Calculated properties

[HSE06-D3//r2SCAN+rVV10] Hf(OMe)4 adsorbed on hydroxylated α-Al2O3(0001), with 15.3 bridging OH per nm², coverage 0.73 per nm², intact (remark: not checked against measurements; counts from the monomer, though the vapour can be largely dimers): adsorption energy E_ads (negative = exothermic) = -1.86 eV
[HSE06-D3//r2SCAN+rVV10] Hf(NEtMe)4 adsorbed on amorphous SiO2 with 4.1 OH per nm², coverage 0.69 per nm², intact (remark: the same calculation in r2SCAN+rVV10 missed its lab check; one small patch, and a learned potential made the glass; the surface is metastable, as it has a lower form; at best metastable, as a reacted form is lower in r2SCAN+rVV10): adsorption energy E_ads (negative = exothermic) = -1.56 eV
[r2SCAN+rVV10//rev-vdW-DF2] Ru(dmbd)(CO)3 adsorbed on Ru/Si-terminated CsCl-type RuSi(110), dmbd: 2,3-dimethylbutadiene (remark: the same calculation in rev-vdW-DF2 missed its lab check): E_ads (negative if bound) = -1.00 eV, formation energy relative to Ru(s), CH4(g), H2O(g) and H2(g) = 11.65 eV
[rev-vdW-DF2//r2SCAN+rVV10] adsorption structure of ClF3 on bare, non-hydroxylated m-HfO2(-111), molecular adsorption, coverage 0.76 nm⁻² (remark: not checked against measurements; at best metastable, as a reacted form is lower in r2SCAN+rVV10): adsorption energy E_ads (negative = exothermic) = -1.70 eV
[rev-vdW-DF2//r2SCAN+rVV10] Si(OEt)4 adsorbed on bare bixbyite In2O3(111), molecular adsorption, coverage 0.56 nm⁻² (remark: not checked against measurements): adsorption energy E_ads (negative = exothermic) = -1.75 eV
[optB88-vdW//rev-vdW-DF2] cyclo[CH2CH2CH2CHCH] adsorbed on N-terminated ε-TaN(10-11) (remark: the same calculation in rev-vdW-DF2 missed its lab check): E_ads (negative if bound) = -2.02 eV, formation energy relative to CH4(g) and H2(g) = 2.79 eV
[RPBE//rev-vdW-DF2] Ru(C6H6)(tmm) adsorbed on Ru(0001), tmm: trimethylenemethane (remark: the same calculation in rev-vdW-DF2 missed its lab check): E_ads (negative if bound) = 0.19 eV, formation energy E_f with respect to solid ruthenium and gaseous CH4 and H2 = 13.58 eV
[r2SCAN+rVV10//rev-vdW-DF2] Cl adatom on Co-precovered, Si-terminated CoSi2(111) (2.7 Co/nm²), in-plane cell area 1.12 nm² (remark: the same calculation in rev-vdW-DF2 missed its lab check on clean surfaces; may include the slab's own magnetism): E_ads (negative if bound) = -3.18 eV, ΔΔE_ads vs. clean surface (positive = weaker binding) = 0.19 eV